Computed values

| Compound | Space group | Theory | Result |
|---|---|---|---|
| Y2NbRu5B2 | P4/mbm | r²SCAN | Y 4d partial density of states at the Fermi level per eV per Y atom 0.29; Nb 4d partial density of states at the Fermi level per eV per Nb atom 0.39; Ru 4d partial density of states at the Fermi level per eV per Ru atom 0.71; B 2p partial density of states at the Fermi level per eV per B atom 0.20 |
| Sr3SbSe4 | I4/mmm | r²SCAN+rVV10 | 5s-projected electron count per Sb site in the occupied bands 1.9; occupied Sb 5s band center relative to the Fermi level -9.29 eV; 5p-projected electron count per Sb site in the occupied bands 2.8; 4p-projected electron count per Se site in the occupied bands 5.1; occupied Se 4p band center relative to the Fermi level -3.53 eV |
| RhMo4Ta5 | P4/mmm, no. 123 | r²SCAN | small-sphere absorption in water over the 400–700 nm range 12 μm²/μm³; small-sphere absorption in water over the 700–1350 nm range 3.8 μm²/μm³ |
| Mo6W5V | Immm, no. 71 | r²SCAN | intensity reflection coefficient at 450 nm 56 %; intensity reflection coefficient at 550 nm 55 %; intensity reflection coefficient at 633 nm 57 %; intensity reflection coefficient at 650 nm 58 % |
| BaSrPBr | R3m | r²SCAN+rVV10 shifted to the HSE06 gap | n_o(589 nm) 2.77; refractive index n_c at 589 nm 2.56 |
| Sn2IrNiCa2 | Ibam, no. 72 | r²SCAN | formation energy per atom -0.54 eV atom⁻¹ |
| Ba2ZnSnS5 | Cmc21 | r²SCAN | electronic band gap at the r2SCAN level without SOC 0.93 eV |
| C15 Ni2Ce | - | r²SCAN | average QTAIM atomic volume of Ce 18.1 Å^3; average QTAIM atomic volume of Ni 13.5 Å^3 |